Calculated properties

transition-state theory on rev-vdW-DF2//r2SCAN+rVV10 run on otherwise H-saturated Ge(110), reaction GeH3SiH3(g) → GeH2SiH3* + H* (dissociative adsorption) at two bonded surface atoms (bare Ge and bare Ge), periodic surface cell, 1.36 nm² (remark: r2SCAN+rVV10 missed its lab check on barriers) finished: log10 of the rate of crossing the barrier in s⁻¹ (from the gas at 1 Torr, per free site, 300 °C) = -2.3, log10 of the rate of crossing the barrier in s⁻¹ (from the gas at 1 Torr, per free site, 400 °C) = -1.7, log10 of the rate of crossing the barrier in s⁻¹ (from the gas at 1 Torr, per free site, 500 °C) = -1.3, log10 of the rate constant of crossing the barrier in s⁻¹ (from the adsorbed state, 300 °C) = 5.8, log10 of the rate constant of crossing the barrier in s⁻¹ (from the adsorbed state, 400 °C) = 6.7, log10 of the rate constant of crossing the barrier in s⁻¹ (from the adsorbed state, 500 °C) = 7.4
BEEF-vdW on rescaled rev-vdW-DF2 geometries run on interstitial H atom beneath the Mo3Si(110) surface with Si termination, 10.3 H/nm² adlayer (7 per cell), weakest-bound atom placed in its most stable position 2.15 to 4.3 Å beneath the surface, all others adsorbed (remark: the same calculation in rev-vdW-DF2 missed its lab check on pure metals) finished: energy relative to H on the surface = 1.12 eV
DD-r2SCAN + one-dimensional multiphonon theory with HSE06 coupling run on tetragonal SrTiO3, molybdenum-on-titanium substitution (Mo_Ti), μ_tot(q = +1) = 1 μB, μ_tot(q = 0) = 2 μB (remark: the carrier changes its orbital on the way; depends on the cell's size; may include a distortion of the host itself; from an extrapolated curve; other routes probably dominate; such values missed their lab check badly, and real capture can be far faster) finished: direct multiphonon capture cross-section at 300 K (hole capture at charge 0) = 4.3e-23 cm²
r²SCAN run on cubic In2O3, cobalt-on-indium substitution (Co_In), In site of S6 symmetry, charge state +1, 1 unpaired electrons finished: distance from Co to O (the 6 nearest O) = 1.95 Å, stretching force constant between Co and O (the 6 nearest O) = 3.5 eV/Å²
HSE06-D3//r2SCAN+rVV10 run on aniline adsorbed on α-cristobalite SiO2(101) with 4.9 Cl per nm², molecular adsorbate, areal density 0.61 nm⁻² (remark: not checked against measurements) finished: adsorption energy (negative if bound) = -0.48 eV
r2SCAN+rVV10//rev-vdW-DF2 run on AlH(CH3)2 adsorbed on Al-terminated γ-TiAl(110) precovered with 17.5 Al per nm², 1.37 nm² cell (remark: the same calculation in rev-vdW-DF2 missed its lab check on clean surfaces; an adsorbed state may be short-lived; the slab's lower magnetic state isn't used) finished: adsorption energy (negative if bound) = -1.53 eV, change in adsorption energy from the clean surface (positive if weaker) = 0.28 eV
r2SCAN-D4/SMD//B3LYP-D4 with 12 explicit outer waters run on the aqueous equilibrium [Sc(C2O4)(H2O)5]⁺ + C2O4²⁻ ⇌ [Sc(C2O4)2(H2O)3]⁻ + 2 H2O, ligand, in any protonation state: oxalate (remark: the same calculation in ωB97M-V/SMD missed its lab check; the method's mean absolute error on like measurements is 2.9 log units) finished: log10 of the binding constant at 25 °C = 6.2
r2SCAN-D4//ωB97X-D3(BJ) run on the gas-phase ion-pair formation e⁻ + S(NEtMe)2 → S(NEtMe)⁻ + NEtMe⁺ (rearranged) + e⁻ (remark: not checked against measurements) finished: thermochemical threshold energy at 0 K = 5.99 eV